{"compound": "rhombohedral La₃Au₃BiSbPH₃", "space_group": "R3, #146", "method": "GGA-PBEsol", "bulk modulus K [GPa]": 80}
{"compound": "Sc6SiGeC2", "space_group": "Fm-3m", "system": "+1.6% biaxial strain in the (001) plane", "method": "SevenNet-0 (machine-learned potential)", "ΔE vs. the undeformed cell [meV per atom]": 4.723, "mean in-plane stress (negative in compression) [GPa]": 2.628}
{"compound": "orthorhombic MgPtH₄", "space_group": "Immm, #71", "method": "OFR2", "ΔH_f [eV/atom]": -0.3}
{"compound": "MnFePt2Ni8", "space_group": "C2/m", "method": "r²SCAN", "average nearest-neighbor distance around Mn (CN = 12) [Å]": 2.593, "average nearest-neighbor distance around Fe (CN = 12) [Å]": 2.574}